Calculated properties

At the PBE0 level, InAl3AsSb3 (Pm) (remark: doubtful: it includes the strain energy of another functional's geometry) shows an enthalpy of mixing ΔH_mix from the Amm2 end members Al4AsSb3 and In4AsSb3 of 9.592 meV per atom.